Calculated properties

amorphous indium gallium oxide with an atomic In:Ga ratio of 2:1, H atom (of a hydroxyl; nearest O at 0.979 and 2.02 Å; its O has In at 2.18 Å (which has 6 O), Ga at 2.24 Å (6 O), In at 2.25 Å (6 O)) at interstitial H (charge +1; as a hydroxyl; nearest metals Ga at 2.6 Å, In at 2.7 Å, In at 2.8 Å, In at 2.8 Å and Ga at 3.1 Å) by HSE06 on r2SCAN geometries (remark: such values missed their lab check, which had only other elements; a learned potential made the glass) -> ²H quadrupole coupling constant C_Q 0.254 MHz, EFG asymmetry parameter η 0.03
amorphous phase of In-Ga-Zn-O with 1:1:2 cation stoichiometry, H atom (of a hydroxyl; nearest O at 0.968 and 2.42 Å; its O has Zn at 1.98 Å (which has 4 O), In at 2.24 Å (6 O), In at 2.39 Å (6 O)) at interstitial H (charge -1; as a hydroxyl; nearest metals Zn at 2.4 Å, In at 2.6 Å, In at 2.7 Å, Ga at 2.9 Å and Zn at 2.9 Å) by HSE06 on r2SCAN geometries (remark: such values missed their lab check, which had only other elements; a learned potential made the glass; it may ionize in a larger cell; metals trap two of the electrons, and in HSE06 such forms are almost never as stable as charge +1; includes a lasting rearrangement of the glass) -> ²H quadrupole coupling constant C_Q 0.297 MHz, EFG asymmetry parameter η 0.02
amorphous indium zinc oxide with an atomic In:Zn ratio of 1:5, H atom (neighbours Zn at 1.71 Å (which has 3 O), Zn at 1.74 Å (3 O), Zn at 1.75 Å (3 O); nearest O at 2.47 and 2.60 Å) at interstitial H (charge -1; as H on metal; nearest metals Zn at 1.7 Å, Zn at 1.7 Å, Zn at 1.7 Å, Zn at 3.3 Å and Zn at 3.4 Å) by LAK on r2SCAN geometries (remark: such values missed their lab check, which had only other elements; a learned potential made the glass; usually not the lowest form at this charge) -> ²H quadrupole coupling constant C_Q -0.055 MHz, EFG asymmetry parameter η 0.82
amorphous gallium zinc oxide with an atomic Ga:Zn ratio of 1:5, H atom (neighbours Zn at 1.63 Å (which has 3 O), Zn at 1.68 Å (3 O); nearest O at 2.86 and 2.86 Å) at an O vacancy holding one H (charge +1; as H on metal; the missing O was bonded to 1 Ga and 2 Zn; nearest metals Zn at 1.7 Å, Zn at 1.9 Å, Ga at 2.4 Å, Zn at 2.8 Å and Zn at 2.8 Å) by HSE06 on r2SCAN geometries (remark: such values missed their lab check, which had only other elements; a learned potential made the glass) -> ²H quadrupole coupling constant C_Q 0.067 MHz, EFG asymmetry parameter η 0.43
amorphous indium zinc oxide with an atomic In:Zn ratio of 5:1, H atom (of a hydroxyl; nearest O at 1.009 and 1.62 Å; its O has Zn at 1.96 Å (which has 4 O), In at 2.21 Å (6 O), In at 2.39 Å (6 O)) at interstitial H (charge +1; as a hydroxyl; nearest metals Zn at 2.4 Å, In at 2.6 Å, In at 2.7 Å, In at 2.8 Å and Zn at 2.8 Å) by HSE06 on r2SCAN geometries (remark: such values missed their lab check, which had only other elements; a learned potential made the glass) -> ²H quadrupole coupling constant C_Q 0.172 MHz, EFG asymmetry parameter η 0.01
amorphous phase of In-Ga-Zn-O with 3:1:2 cation stoichiometry, H atom (neighbours In at 1.81 Å (which has 4 O), In at 2.16 Å (4 O); nearest O at 2.49 and 2.81 Å) at an O vacancy holding one H (charge -1; as H on metal; the missing O was bonded to 3 In; nearest metals In at 1.9 Å, In at 2.2 Å, In at 2.2 Å, Zn at 3.5 Å and Zn at 3.5 Å) by HSE06 on r2SCAN geometries (remark: such values missed their lab check, which had only other elements; a learned potential made the glass; it may ionize in a larger cell; metals trap two of the electrons, and in HSE06 such forms are almost never as stable as charge +1; includes a lasting rearrangement of the glass) -> ²H quadrupole coupling constant C_Q 0.065 MHz, EFG asymmetry parameter η 0.01
amorphous In-Ga-Zn oxide (In:Ga:Zn = 5:1:6), H atom (of a hydroxyl; nearest O at 0.969 and 2.54 Å; its O has Zn at 1.99 Å (which has 5 O), Zn at 2.05 Å (4 O)) at interstitial H (charge -1; as a hydroxyl; nearest metals Zn at 2.3 Å, Zn at 2.4 Å, Zn at 2.5 Å, In at 2.5 Å and Zn at 2.8 Å) by HSE06 on r2SCAN geometries (remark: such values missed their lab check, which had only other elements; a learned potential made the glass; it may ionize in a larger cell; metals trap two of the electrons, and in HSE06 such forms are almost never as stable as charge +1) -> ²H quadrupole coupling constant C_Q 0.290 MHz, EFG asymmetry parameter η 0.04
amorphous In-Zn oxide (In:Zn = 1:3), H atom (neighbours Zn at 1.67 Å (which has 3 O), In at 2.00 Å (3 O); nearest O at 2.41 and 2.56 Å) at an O vacancy holding one H (charge -1; as H on metal; the missing O was bonded to 3 In and 1 Zn; nearest metals In at 1.6 Å, In at 2.0 Å, Zn at 2.3 Å, In at 2.7 Å and In at 3.6 Å) by LAK on r2SCAN geometries (remark: such values missed their lab check, which had only other elements; a learned potential made the glass; it may ionize in a larger cell; metals trap two of the electrons, and in HSE06 such forms are almost never as stable as charge +1) -> ²H quadrupole coupling constant C_Q 0.057 MHz, EFG asymmetry parameter η 0.31
amorphous phase of In-Ga-Zn-O with 2:1:1 cation stoichiometry, H atom (neighbours In at 1.80 Å (which has 4 O), In at 1.93 Å (5 O); nearest O at 2.66 and 2.67 Å) at an O vacancy holding two H (charge 0; as two H on metals; the missing O was bonded to 3 In; nearest metals In at 1.9 Å, In at 2.1 Å, In at 2.3 Å, In at 3.1 Å and Ga at 3.4 Å) by LAK on r2SCAN geometries (remark: such values missed their lab check, which had only other elements; a learned potential made the glass) -> ²H quadrupole coupling constant C_Q 0.070 MHz, EFG asymmetry parameter η 0.20
amorphous Ga-Zn oxide (Ga:Zn = 1:2), H atom (of a hydroxyl; nearest O at 0.970 and 2.21 Å; its O has Ga at 1.96 Å (which has 6 O), Zn at 2.07 Å (4 O)) at interstitial H (charge -1; as a hydroxyl; nearest metals Ga at 2.4 Å, Ga at 2.6 Å, Zn at 2.6 Å, Zn at 2.8 Å and Zn at 3.0 Å) by r²SCAN (remark: such values missed their lab check, which had only other elements; a learned potential made the glass; metals trap two of the electrons, and in HSE06 such forms are almost never as stable as charge +1) -> ²H quadrupole coupling constant C_Q 0.285 MHz, EFG asymmetry parameter η 0.02
amorphous In-Ga-Zn oxide (In:Ga:Zn = 2:1:2), H atom (neighbours Zn at 1.58 Å (which has 4 O); nearest O at 2.61 and 2.72 Å; H at 1.68 Å) at two interstitial H from a split H2 (charge 0; as one H on metal and a hydroxyl; the metals nearest to either H are Zn at 1.6 Å, In at 2.7 Å, In at 2.8 Å, Zn at 2.8 Å and In at 3.1 Å) by LAK on r2SCAN geometries (remark: such values missed their lab check, which had only other elements; a learned potential made the glass) -> ²H quadrupole coupling constant C_Q 0.070 MHz, EFG asymmetry parameter η 0.03
amorphous In2O3, H atom (neighbours In at 1.81 Å (which has 4 O), In at 2.27 Å (5 O); nearest O at 2.47 and 2.49 Å; H at 2.12 Å) at an O vacancy holding two H (charge 0; as two H on metals; the missing O was bonded to 4 In; nearest metals In at 2.0 Å, In at 2.2 Å, In at 2.3 Å, In at 2.4 Å and In at 3.3 Å) by LAK on r2SCAN geometries (remark: such values missed their lab check, which had only other elements; a learned potential made the glass) -> ²H quadrupole coupling constant C_Q 0.058 MHz, EFG asymmetry parameter η 0.06
amorphous phase of In-Ga-Zn-O with 1:1:4 cation stoichiometry, H atom (neighbours Ga at 1.61 Å (which has 3 O), Zn at 1.80 Å (3 O); nearest O at 2.78 and 2.81 Å) at an O vacancy holding one H (charge -1; as H on metal; the missing O was bonded to 1 In, 1 Ga and 2 Zn; nearest metals Ga at 1.9 Å, Zn at 2.1 Å, In at 2.4 Å, Zn at 2.6 Å and In at 3.3 Å) by HSE06 on r2SCAN geometries (remark: such values missed their lab check, which had only other elements; a learned potential made the glass; it may ionize in a larger cell; metals trap two of the electrons, and in HSE06 such forms are almost never as stable as charge +1) -> ²H quadrupole coupling constant C_Q 0.071 MHz, EFG asymmetry parameter η 0.34
amorphous phase of In-Ga-Zn-O with 2:3:1 cation stoichiometry, H atom (neighbours Ga at 1.66 Å (which has 4 O), In at 2.38 Å (5 O); nearest O at 2.56 and 2.57 Å) at an O vacancy holding one H (charge +1; as H on metal; the missing O was bonded to 1 In, 2 Ga and 1 Zn; nearest metals Ga at 2.0 Å, Zn at 2.1 Å, In at 2.3 Å, Ga at 2.4 Å and Ga at 3.4 Å) by LAK on r2SCAN geometries (remark: such values missed their lab check, which had only other elements; a learned potential made the glass; includes a lasting rearrangement of the glass) -> ²H quadrupole coupling constant C_Q 0.063 MHz, EFG asymmetry parameter η 0.13
amorphous gallium zinc oxide with an atomic Ga:Zn ratio of 2:1, H atom (of a hydroxyl; nearest O at 0.968 and 1.91 Å; its O has Ga at 1.89 Å (which has 5 O), Zn at 1.95 Å (4 O)) at interstitial H (charge +1; as a hydroxyl; nearest metals Zn at 2.4 Å, Ga at 2.4 Å, Ga at 2.6 Å, Zn at 2.6 Å and Ga at 2.8 Å) by HSE06 on r2SCAN geometries (remark: such values missed their lab check, which had only other elements; a learned potential made the glass; includes a lasting rearrangement of the glass) -> ²H quadrupole coupling constant C_Q 0.283 MHz, EFG asymmetry parameter η 0.05
amorphous indium zinc oxide with an atomic In:Zn ratio of 1:1, H atom (neighbours In at 1.80 Å (which has 5 O); nearest O at 2.74 and 2.76 Å) at interstitial H (charge -1; as H on metal; nearest metals In at 1.8 Å, In at 2.7 Å, Zn at 2.9 Å, In at 2.9 Å and Zn at 3.5 Å) by r²SCAN (remark: such values missed their lab check, which had only other elements; a learned potential made the glass; the structure isn't a minimum in HSE06; usually not the lowest form at this charge) -> ²H quadrupole coupling constant C_Q 0.049 MHz, EFG asymmetry parameter η 0.02
amorphous indium zinc oxide with an atomic In:Zn ratio of 2:1, H atom (neighbours In at 1.92 Å (which has 5 O), In at 1.97 Å (5 O), In at 2.22 Å (5 O); nearest O at 2.66 and 2.71 Å) at interstitial H (charge -1; as H on metal; nearest metals In at 1.9 Å, In at 2.0 Å, In at 2.2 Å, In at 3.0 Å and Zn at 3.3 Å) by LAK on r2SCAN geometries (remark: such values missed their lab check, which had only other elements; a learned potential made the glass; usually not the lowest form at this charge; includes a lasting rearrangement of the glass) -> ²H quadrupole coupling constant C_Q 0.054 MHz, EFG asymmetry parameter η 0.45
amorphous In-Ga oxide (In:Ga = 1:1), H atom (of a hydroxyl; nearest O at 1.110 and 1.260 Å; its O has Ga at 1.83 Å (which has 4 O), In at 2.16 Å (6 O), In at 2.26 Å (7 O)) at interstitial H (charge +1; as a hydroxyl; nearest metals Ga at 2.4 Å, Ga at 2.5 Å, In at 2.6 Å, In at 2.6 Å and In at 2.7 Å) by LAK on r2SCAN geometries (remark: such values missed their lab check, which had only other elements; a learned potential made the glass) -> ²H quadrupole coupling constant C_Q 0.047 MHz, EFG asymmetry parameter η 0.28
amorphous indium gallium oxide with an atomic In:Ga ratio of 1:2, H atom (neighbours Ga at 1.59 Å (which has 4 O); nearest O at 2.41 and 2.52 Å; H at 2.29 Å) at an O vacancy holding two H (charge 0; as two H on metals; the missing O was bonded to 3 Ga; nearest metals Ga at 1.9 Å, Ga at 2.3 Å, Ga at 2.4 Å, Ga at 2.9 Å and Ga at 3.0 Å) by LAK on r2SCAN geometries (remark: such values missed their lab check, which had only other elements; a learned potential made the glass) -> ²H quadrupole coupling constant C_Q 0.065 MHz, EFG asymmetry parameter η 0.27
amorphous indium gallium oxide with an atomic In:Ga ratio of 1:5, H atom (of a hydroxyl; nearest O at 0.968 and 2.07 Å; its O has Ga at 1.92 Å (which has 5 O), In at 2.12 Å (5 O)) at an O vacancy holding two H (charge +2; as one H on metal and a hydroxyl; the missing O was bonded to 3 Ga; nearest metals Ga at 1.9 Å, Ga at 1.9 Å, Ga at 3.1 Å, Ga at 3.8 Å and Ga at 3.9 Å) by HSE06 on r2SCAN geometries (remark: such values missed their lab check, which had only other elements; a learned potential made the glass) -> ²H quadrupole coupling constant C_Q 0.291 MHz, EFG asymmetry parameter η 0.03
amorphous phase of In-Ga-Zn-O with 1:3:2 cation stoichiometry, H atom (neighbours Ga at 1.55 Å (which has 3 O); nearest O at 2.48 and 2.64 Å) at an O vacancy with one H 3.8 Å away (charge -1; as H on metal; the missing O was bonded to 3 Ga; the metals nearest to the vacant site are Ga at 1.4 Å, In at 2.1 Å, Zn at 2.4 Å, Ga at 3.3 Å and Ga at 3.4 Å) by LAK on r2SCAN geometries (remark: such values missed their lab check, which had only other elements; a learned potential made the glass; metals trap two of the electrons, and in HSE06 such forms are almost never as stable as charge +1) -> ²H quadrupole coupling constant C_Q 0.077 MHz, EFG asymmetry parameter η 0.09
amorphous In-Ga-Zn oxide (In:Ga:Zn = 3:2:1), H atom (of a hydroxyl; nearest O at 1.000 and 1.67 Å; its O has Ga at 1.90 Å (which has 4 O), Zn at 2.00 Å (5 O)) at interstitial H (charge +1; as a hydroxyl; nearest metals Ga at 2.2 Å, Ga at 2.4 Å, Zn at 2.5 Å, In at 3.0 Å and In at 3.0 Å) by r²SCAN (remark: such values missed their lab check, which had only other elements; a learned potential made the glass) -> ²H quadrupole coupling constant C_Q 0.191 MHz, EFG asymmetry parameter η 0.15
amorphous phase of In-Ga-Zn-O with 2:1:3 cation stoichiometry, H atom (neighbours In at 1.79 Å (which has 5 O); nearest O at 2.84 and 2.88 Å) at an O vacancy holding one H (charge -1; as H on metal; the missing O was bonded to 3 In; nearest metals In at 2.1 Å, In at 2.6 Å, In at 2.6 Å, Ga at 2.6 Å and Ga at 3.1 Å) by r²SCAN (remark: such values missed their lab check, which had only other elements; a learned potential made the glass; the structure isn't a minimum in HSE06; it may ionize in a larger cell; metals trap two of the electrons, and in HSE06 such forms are almost never as stable as charge +1) -> ²H quadrupole coupling constant C_Q 0.051 MHz, EFG asymmetry parameter η 0.02
amorphous Ga-Zn oxide (Ga:Zn = 5:1), H atom (neighbours Zn at 1.62 Å (which has 3 O), Ga at 1.76 Å (4 O); nearest O at 2.25 and 2.48 Å) at interstitial H (charge -1; as H on metal; nearest metals Zn at 1.6 Å, Ga at 1.8 Å, Ga at 2.7 Å, Ga at 2.8 Å and Ga at 2.8 Å) by LAK on r2SCAN geometries (remark: such values missed their lab check, which had only other elements; a learned potential made the glass; usually not the lowest form at this charge) -> ²H quadrupole coupling constant C_Q 0.077 MHz, EFG asymmetry parameter η 0.20
amorphous InGaZnO4, H atom (neighbours Zn at 1.78 Å (which has 3 O), Zn at 1.80 Å (3 O), Zn at 2.01 Å (4 O); nearest O at 2.47 and 2.65 Å) at an O vacancy holding one H (charge -1; as H on metal; the missing O was bonded to 1 Ga and 3 Zn; nearest metals Zn at 1.6 Å, Zn at 1.8 Å, Ga at 1.9 Å, Zn at 2.0 Å and In at 3.4 Å) by HSE06 on r2SCAN geometries (remark: such values missed their lab check, which had only other elements; a learned potential made the glass; metals trap two of the electrons, and in HSE06 such forms are almost never as stable as charge +1; the sign means little, as η is near 1) -> ²H quadrupole coupling constant C_Q -0.034 MHz, EFG asymmetry parameter η 0.96
amorphous indium gallium oxide with an atomic In:Ga ratio of 3:1, H atom (neighbours In at 1.94 Å (which has 5 O), In at 2.21 Å (5 O); nearest O at 2.78 and 2.91 Å) at an O vacancy holding one H (charge +1; as H on metal; the missing O was bonded to 4 In; nearest metals In at 2.2 Å, In at 2.4 Å, In at 2.6 Å, In at 2.7 Å and Ga at 2.9 Å) by r²SCAN (remark: such values missed their lab check, which had only other elements; a learned potential made the glass) -> ²H quadrupole coupling constant C_Q 0.037 MHz, EFG asymmetry parameter η 0.31
amorphous Ga2O3, H atom (of a hydroxyl; nearest O at 0.968 and 2.21 Å; its O has Ga at 1.91 Å (which has 5 O), Ga at 1.98 Å (6 O)) at interstitial H (charge -1; as a hydroxyl; nearest metals Ga at 2.4 Å, Ga at 2.6 Å, Ga at 2.8 Å, Ga at 2.8 Å and Ga at 2.9 Å) by HSE06 on r2SCAN geometries (remark: such values missed their lab check, which had only other elements; a learned potential made the glass; metals trap two of the electrons) -> ²H quadrupole coupling constant C_Q 0.288 MHz, EFG asymmetry parameter η 0.04
amorphous In-Ga-Zn oxide (In:Ga:Zn = 4:1:1), H atom (of a hydroxyl; nearest O at 1.018 and 1.60 Å; its O has In at 2.21 Å (which has 6 O), In at 2.25 Å (6 O), In at 2.30 Å (6 O)) at interstitial H (charge +1; as a hydroxyl; nearest metals In at 2.5 Å, In at 2.6 Å, In at 2.6 Å, In at 2.7 Å and Ga at 2.8 Å) by HSE06 on r2SCAN geometries (remark: such values missed their lab check, which had only other elements; a learned potential made the glass) -> ²H quadrupole coupling constant C_Q 0.155 MHz, EFG asymmetry parameter η 0.06
amorphous In-Ga-Zn oxide (In:Ga:Zn = 1:2:1), H atom (neighbours In at 1.76 Å (which has 5 O), Ga at 2.06 Å (4 O); nearest O at 2.41 and 2.58 Å) at an O vacancy with two H 2.2 and 4.7 Å away (charge +2; as one H on metal and a hydroxyl; the missing O was bonded to 2 In, 1 Ga and 1 Zn; the metals nearest to the vacant site are Zn at 2.0 Å, Ga at 2.1 Å, In at 2.5 Å, In at 2.9 Å and Ga at 3.2 Å) by HSE06 on r2SCAN geometries (remark: such values missed their lab check, which had only other elements; a learned potential made the glass) -> ²H quadrupole coupling constant C_Q 0.048 MHz, EFG asymmetry parameter η 0.41
amorphous gallium zinc oxide with an atomic Ga:Zn ratio of 1:1, H atom (neighbours Ga at 1.61 Å (which has 3 O), Zn at 1.95 Å (3 O); nearest O at 2.84 and 2.88 Å) at an O vacancy holding two H (charge +2; as one H on metal and a hydroxyl; the missing O was bonded to 2 Ga and 1 Zn; nearest metals Ga at 1.8 Å, Zn at 2.2 Å, Ga at 2.9 Å, Zn at 3.1 Å and Ga at 3.2 Å) by HSE06 on r2SCAN geometries (remark: such values missed their lab check, which had only other elements; a learned potential made the glass) -> ²H quadrupole coupling constant C_Q 0.076 MHz, EFG asymmetry parameter η 0.14
amorphous In-Ga-Zn oxide (In:Ga:Zn = 1:3:6), H atom (of a hydroxyl; nearest O at 0.995 and 1.65 Å; its O has Zn at 1.96 Å (which has 5 O), Ga at 2.07 Å (4 O), Zn at 2.09 Å (4 O)) at interstitial H (charge -1; as a hydroxyl; nearest metals Zn at 2.4 Å, In at 2.6 Å, Ga at 2.6 Å, Ga at 2.6 Å and Zn at 2.7 Å) by HSE06 on r2SCAN geometries (remark: such values missed their lab check, which had only other elements; a learned potential made the glass; metals trap two of the electrons, and in HSE06 such forms are almost never as stable as charge +1) -> ²H quadrupole coupling constant C_Q 0.200 MHz, EFG asymmetry parameter η 0.05
amorphous phase of In-Ga-Zn-O with 1:4:1 cation stoichiometry, H atom (neighbours In at 1.80 Å (which has 4 O); nearest O at 2.35 and 2.60 Å) at interstitial H (charge -1; as H on metal; nearest metals In at 1.8 Å, Ga at 2.2 Å, Ga at 2.5 Å, Ga at 2.7 Å and In at 2.8 Å) by HSE06 on r2SCAN geometries (remark: such values missed their lab check, which had only other elements; a learned potential made the glass; usually not the lowest form at this charge; includes a lasting rearrangement of the glass) -> ²H quadrupole coupling constant C_Q 0.057 MHz, EFG asymmetry parameter η 0.17